Simulation summary

| Compound | System | Theory | Remark | Result |
|---|---|---|---|---|
| an O vacancy in a stack of monoclinic HfO2(001) between Ti3AlC(001) electrodes | 6.7 Å from the electrode's outer plane at interface 2, in the monoclinic HfO2, at a site bonded to 4 Hf, 7.5×10¹³ per cm² | DFT-HSE06 | one site in one model; includes a false magnetism of the electrode | defect charge state in electronic equilibrium with the electrode 0.00 e; number of electrons the electrode gains from the defect, from Bader analysis 0.01; minimum Hf-Hf distance across the vacant site 3.40 Å |
| substitutional H at the O site in amorphous Al2O3 between two Ru(0001) electrodes | amorphous Al2O3 region, 8.1 Å away from the last atomic plane of the electrode at interface 1, bonded to 3×Al, 10.5×10¹³ cm⁻² | LAK | one site in one model; includes another atom's leaving its site; the charge is unsure | defect charge state in electronic equilibrium with the electrode 1 e |
| substitutional N at the O site in amorphous HfO2 between two Ru(0001) electrodes | amorphous HfO2 region, 4.9 Å away from the last atomic plane of the electrode at interface 1, bonded to 3×Hf, 10.5×10¹³ cm⁻² | LAK | one site in one model | defect charge state in electronic equilibrium with the electrode -1 e; number of electrons the electrode gains from the defect, from Bader analysis -0.41; atoms-in-molecules (AIM) net charge on the nitrogen atom -1.74 e |